First-principles data

Q: What does PBEsol give for Ga-site Cu (site 2 of 2) in CaGa4O7 (calcium gallium oxide) (C2/c) (1 in 8)?
A: The calculated gap between filled and empty levels is 0.252 eV.

Q: What does PBEsol give for a neutral missing Ge atom (site 1 of 3) in La2Cu3PtGe4 (lanthanum copper platinum germanide) (P-4m2) (30-atom cell, from the pure elements)?
A: The formation energy is 1.5 eV.

Task: estimate the r2SCAN+rVV10 result for a neutral missing Ni atom in RbNiBr3 (rubidium nickel bromide) (P63/mmc) (30-atom cell, from the pure elements) (remark: not the ground state).
Answer: formation energy 2.9 eV

Task: estimate the HSE12s result for Rh7Ga (Fm-3m).
Answer: density of states within about 0.4 eV of the Fermi level 0.639 states/eV per atom

Q: What does BEEF-vdW give for Cu-site Pd in Hf-Co-Cu compound Hf3Co2Cu (P4/mmm) (1 in 4)?
A: The density of states within about 0.4 eV of the Fermi level is 0.908 states/eV per atom, the spin polarisation near the Fermi level is 2.31 %, the net spin moment of the cell is 5.4 μB and the largest spin moment on one atom is 0.948 μB.

Task: estimate the HISS result for the (010) Ge2STe surface (P21/m) (8.0 Å film).
Answer: calculated band gap 1.1 eV

Task: estimate the BEEF-vdW result for O-site S in RaSrNiWO6 (F-43m) (1 in 24) (remark: not the ground state).
Answer: net spin moment of the cell 8 μB and largest spin moment on one atom 1.607 μB

Task: estimate the PBEsol result for a neutral Nb antisite on the Zr site in ZrNb4VN6 (zirconium niobium vanadium nitride) (R3) (48-atom cell).
Answer: density of states within about 0.4 eV of the Fermi level 0.317 states/eV per atom

Q: What does LDA (VWN) give for the Mn-Co compound MnCo (Pmma)?
A: The density of states within about 0.2 eV of the Fermi level is 0.989 states/eV per atom and the mean Fermi velocity is 2.794 10⁵ m/s.

Task: estimate the PET-OMat-S (machine-learned potential) result for the Yb-Au-In compound YbAuIn2 (Cmcm).
Answer: shear modulus (Hill average) 28.02 GPa, Young's modulus (Hill average) 74.92 GPa, Poisson's ratio (Hill average) 0.337, longitudinal speed of sound in a polycrystal 3.245 km/s, transverse speed of sound in a polycrystal 1.610 km/s and elastic Debye temperature 189.1 K

Task: estimate the r2SCAN+rVV10 result for Bi3SbS2Se2Te2 (Cm) (remark: doubtful: it includes the strain energy of another functional's geometry).
Answer: formation energy -0.4 eV/atom

Task: estimate the r²SCAN result for the Mn-Cu-Fe-Al compound MnCuFe3Al3 (Imm2) (remark: doubtful: it relaxed to a cell whose proportions differ from the given one's by over 8%).
Answer: magnetic moment 0.8 μB/atom